Simulation summary

Mn5Pd15B in P4/mmm; r2SCAN; formation energy from the elements: -0.4 eV atom⁻¹
YPd in Pm-3m; r2SCAN; volume per atom: 21 Å³ per atom